First-principles data

When monoclinic C6H10S2 [P21/c, monoclinic] (biaxial ε∥ = -0.75%, (001) plane) is calculated with r2SCAN+D3(BJ), the calculated minimum vertical band gap is 3.623 eV.

When cubic VCu3 [Pm-3m, cubic] is calculated with WC, the net magnetization is 0.74 μB per atom.